Simulation summary

Compound	Symmetry	Case	Method	Remark	Result
BeGeHgSe₄	I4̄	antimony substituting for germanium (SbGe), site fraction 1/5	MS-B86bl	doubtful: it includes the strain energy of another functional's geometry	substitution energy 1.15 eV
RhAsP	P21/c	-	optPBE-vdW	-	E_onset (α = 10 μm⁻¹) 1.107 eV; optical reflectance for 589 nm light 49.21 %; refractive index at 589 nm 5.090; extinction coefficient at 589 nm 1.731; refractive index at 193 nm 1.536; extinction coefficient at 193 nm 2.356
intermetallic Zn₄CdIn₃Ga₄	I4mm	-	r2SCAN	-	D_calc 7.139 g/cm^3; average distance from each atom to its closest neighbor 2.691 Å; cell parameter a 5.706 Å; lattice parameter c 14.25 Å; mean separation ⟨d⟩ between indium and its 5 closest neighbors 2.944 Å; mean separation ⟨d⟩ between cadmium and its 5 closest neighbors 2.952 Å
NiAg8	I4/mmm	Au substituting for Ag (next to 10 Ag and 2 Ni), 1 in 24	WC	doubtful: it includes the strain energy of another functional's geometry	substitution energy -0.23 eV
intermetallic Co₄PtNi₃	Pmma	neutral vacant cobalt site (VCo) (site 2 of 2), 32-site supercell, all Δμ = 0 relative to the elemental phases	HSE06	doubtful: it includes the strain energy of another functional's geometry	formation energy 1.54 eV
intermetallic Re₄Al₁₁	P1̄	germanium substituting for aluminum (GeAl) (site 2 of 6), 4.55% Ge-doped	HSE06	-	density of electronic states g(E) within roughly 0.4 eV on either side of the Fermi level 0.150 states/eV per atom
intermetallic Y₂Ni₃	Cmce	(110) surface plane, film thickness 8.8 Å	HSE06	-	E_vac − EF 3.28 eV
CsKZn2As2	P-3m1	neutral As interstitial, 24-atom cell	r2SCAN	-	maximum change in position of a host atom 1.155 Å
CGe₅SiSn	Cm	-	r2SCAN	-	D_calc 5.265 g/cm^3; average distance from each atom to its closest neighbor 2.221 Å; average distance from Si to the nearest atom 1.998 Å; average distance from Sn to the nearest atom 2.270 Å
La4YAu5	P4/mmm	-	r2SCAN	-	cell volume per atom 26.0 A^3/atom
intermetallic Mg₅Pt₃	I4/mcm	-	LDA	doubtful: it includes the strain energy of another functional's geometry	heat of formation -0.69 eV atom⁻¹
magnesium cadmium platinum silicide (MgCd₃Pt₆Si₂)	R3m	-	r2SCAN	-	E_mix (ref. Mg₂Pt₃Si and Cd₂Pt₃Si, both R3̄m) -3.125 meV atom⁻¹
intermetallic Mg₆Pt₅Ag	P2/m	-	PET-OMAD-S (machine-learned potential)	-	Hill shear modulus 52.03 GPa; E_Hill 135.8 GPa; isotropic Poisson ratio (VRH) 0.305; longitudinal wave velocity of the polycrystalline aggregate 4.130 km/s; polycrystalline transverse sound velocity 2.188 km/s; Debye temperature from elastic constants 291.1 K
lanthanum palladium nickel boride (LaPdNi₃B)	P6/mmm	-	LDA	-	density of electronic states g(E) within roughly 0.4 eV on either side of the Fermi level 0.463 states/eV per atom
enargite-type copper selenophosphate	-	manganese substituting for copper (MnCu) (site 2 of 2), site fraction 1/12	r2SCAN+rVV10	-	net spin magnetic moment per cell 4 μB; largest local spin magnetic moment μ_spin 4.143 μB
Cl₁₀K₄OW₂	Fmmm	-	HSEsol	doubtful: the cells may differ in a second way, such as a distortion that only some of them made, so their differences needn't come from the stated change	density of electronic states g(E) within roughly 0.4 eV on either side of the Fermi level 0.308 states/eV per atom
intermetallic IrNiCu₄Ag	Cm	-	r2SCAN+rVV10	doubtful: it includes the strain energy of another functional's geometry	E_mix (ref. IrNiCu₅ and IrNiAg₅, both Cm) 51.76 meV atom⁻¹
iridium platinum silicide (IrPtSi)	P4/nmm	-	HSE12	-	calculated energy band gap 0.00 eV
tetragonal silver tantalate	-	(100) surface plane, film thickness 11.0 Å	HSE06	-	ionization potential 7.15 eV
intermetallic Y₃Lu₃Ru₄Ni₂	I4/mmm	-	vdW-DF2	-	calculated energy band gap 0.00 eV
intermetallic LaTa₂Ru₃	P4/mmm	neutral ruthenium-on-tantalum antisite defect (RuTa), 24-site supercell, all Δμ = 0 relative to the elemental phases	MS-PBEl	doubtful: it includes the strain energy of another functional's geometry	formation energy 2.24 eV
intermetallic Y₄Ir₄Ga	C2/m	neutral iridium interstitial (Irᵢ), supercell size: 27 atoms	r2SCAN	-	maximum change in position of a host atom 0.619 Å
HgIn₄SeTe₂	P2/m	-	PBEsol	-	density of electronic states g(E) within roughly 0.4 eV on either side of the Fermi level 0.385 states/eV per atom
B₂S₂SeTe	P1̄	-	r2SCAN+D3(BJ)	-	calculated energy band gap 1.65 eV